Simulation summary

We ran DFT-HSE06 on Cr on the Mo site (Cr<sub>Mo</sub>) in MnMo<sub>4</sub>B<sub>2</sub>Si [Fmmm] (1 in 16) (remark: not the ground state) and found that its density of states within about 0.4 eV of the Fermi energy is 0.366 states/eV per atom, its spin polarization near the Fermi level is 26.73 %, its total magnetic moment per cell is 14.19 μB and its highest spin moment of any atom is 3.300 μB.
When a neutral vacancy on the Bi sublattice (V<sub>Bi</sub>) (6-fold site) in Bi<sub>4</sub>As<sub>3</sub> [R-3m] (28-atom cell) is calculated with HISS, the density of states within about 0.4 eV of the Fermi energy is 0.433 states/eV per atom.
When Bi on the Pt site (Bi<sub>Pt</sub>) (next to 6 Te) in Pt<sub>2</sub>Te<sub>3</sub> [C2/m] (1 in 12) is calculated with r2SCAN+D3(BJ)-ATM, the density of states within about 0.4 eV of the Fermi energy is 0.366 states/eV per atom.
We ran DFT-r2SCAN on Li on the Zn site (Li<sub>Zn</sub>) (4-fold site) in Al<sub>4</sub>InZn<sub>3</sub>Sr<sub>2</sub> [C222] (1 in 9) and found that its density of states within about 0.4 eV of the Fermi energy is 0.304 states/eV per atom.
When AlZnCuNi [P4mm] is calculated with WC, the density of states within about 0.4 eV of the Fermi energy is 0.348 states/eV per atom.
We ran vdW-DF2 on Ga<sub>3</sub>Ir<sub>4</sub>TaCa<sub>2</sub> [C222] and found that its density of states within about 0.4 eV of the Fermi energy is 0.541 states/eV per atom.
When Bi<sub>3</sub>Ba [C2/m] is calculated with DFT-r2SCAN, the density of states within about 0.4 eV of the Fermi energy is 0.268 states/eV per atom.
We ran MS1 on Pb<sub>2</sub>Na<sub>3</sub>Cl<sub>8</sub> [P-1] and found that its density of states within about 0.4 eV of the Fermi energy is 0.284 states/eV per atom.